Computed values

PBEsol predicts that the (101) facet of V2Mn3Al intermetallic [P4/mmm] (thickness t = 8.2 Å) (remark: doubtful) has a N(E) within ~0.2 eV of EF of 0.788 states/eV per atom, a spin polarization P close to the Fermi level of -35.25 % and a max. atomic spin moment ms of 3.212 Bohr magnetons.